TaN in P-62m, S migration by the interstitial mechanism, at rest S takes a site of N and pushes that atom out, in the slowest direction, within the (001) plane
functional: r2SCAN+rVV10 + harmonic transition-state theory on rescaled r2SCAN geometries and vibrations
remark: not checked against measurements; the small cell strains the interstitial, raising its energy; the small cell strains the saddle, raising its energy; one saddle of the network is mostly a move of host atoms, with an assumed prefactor; a lower path may have been missed; most of the impurity would be trapped at vacancies, so a measured diffusivity would be lower
log10 of the diffusion coefficient in m²/s at 100 °C: -79.5
log10 of the diffusion coefficient in m²/s at 400 °C: -47.0
log10 of the diffusion coefficient in m²/s at 800 °C: -31.9
effective activation energy of diffusivity, −kB d(ln D)/d(1/T), at 400 °C: 5.40 eV
log10 of the diffusion pre-exponential factor D0 (m²/s) at 400 °C: -6.5

aqueous cleavage of the Si-C bond of SiH-CH2 at a corner of the cage Si4(CH2)6, whose other corners bear H (a cluster model of SiC) by water, neat H₂O, associative path, 3 added explicit H₂O
functional: ωB97M-V/C-PCM//B3LYP-D4
remark: this method missed its lab check; the change with temperature is unreliable
log10 of the pseudo-first-order Eyring rate constant per bond in s⁻¹ at 80 °C in pure water: -23.0
log10 of the pseudo-first-order Eyring rate constant per bond in s⁻¹ at 160 °C in pure water: -17.8

SiF2 on the (111) surface of platinum
functional: r2SCAN+rVV10//rev-vdW-DF2
remark: the same calculation in rev-vdW-DF2 missed its lab check on binding energies
ΔG of adsorption at 200 °C and a pressure of 10 Pa, harmonic adsorbate model: -2.66 eV
ΔG of adsorption at 300 °C and a pressure of 10 Pa, harmonic adsorbate model: -2.40 eV
ΔG of adsorption at 400 °C and a pressure of 10 Pa, harmonic adsorbate model: -2.15 eV

hydroxylated (001) face of monoclinic-phase HfO2 with bridge-bonded OH at an areal density of 7.6 nm⁻², band of the O-H stretch of OH bonded to two Hf (2 modes per cell) at the reacting site after the step O-H* + O-HfCl3* → (O)2HfCl2* + HCl (earlier: HfCl4 binds at O-H and loses Cl as HCl; one surface proton had also moved), 1.1 nm² per periodic cell
functional: r2SCAN+rVV10
remark: not checked against measurements; the product may have lower forms
absolute IR intensity A per cell (E-field perpendicular to the surface): 17 km/mol

amorphous InGaZnO4 of low density (5.53 g/cm³), Ga atom (bonded to 4 O; 3.66 Å from the defect) (the lower in coupling of 2 such) at an O vacancy with one H 4.3 Å away (charge +1; as H on metal; the missing O was bonded to 3 Ga and 1 Zn; the metals nearest to the vacant site are Ga at 2.1 Å, Zn at 2.2 Å, Ga at 2.4 Å, Ga at 2.5 Å and Ga at 3.1 Å)
functional: HSE06 on r2SCAN geometries
remark: such values missed their lab check; a learned potential made the glass; the structure isn't a minimum in HSE06
quadrupole interaction constant C_Q of the ⁷¹Ga nucleus: -28.7 MHz

amorphous form of Ga2O3, Ga atom (neighbours O at 1.83, 1.84 and 1.87 Å; H at 1.53 Å; nearest metal Ga at 3.01 Å; 1.53 Å from the defect) at interstitial H (charge -1; as H on metal; nearest metals Ga at 1.5 Å, Ga at 2.6 Å, Ga at 2.6 Å, Ga at 2.7 Å and Ga at 3.4 Å)
functional: LAK on r2SCAN geometries
remark: such values missed their lab check; a learned potential made the glass; usually not the lowest form at this charge
quadrupole interaction constant C_Q of the ⁷¹Ga nucleus: -23.6 MHz
quadrupolar asymmetry: 0.61

Zn2SnO4 in P4122, W on Zn's site, on the 4a site with 6 O neighbours at a mean 2.13 Å
functional: hybrid DFT (HSE06)
remark: a lower state may be missing
PL FWHM (300 K, electron capture, initial charge +4): 0.64 eV

anatase TiO2 in I41/amd, no. 141, aluminum–nitrogen complex (Al(Ti)–N(O)), charge +1, spin 1/2, about Cs symmetry, nucleus: O with 1 N at 1.33 Å and 2 Ti at 2.02 to 2.16 Å, 1.33 Å from the atom with the most spin
functional: r2SCAN on HSE06 geometries
remark: in a test radical the isotropic part was over 25% off the all-electron value
a_iso(¹⁷O): -45.1 MHz
A_dip(¹⁷O) (A∥ = A_iso + 2A_dip): -51.0 MHz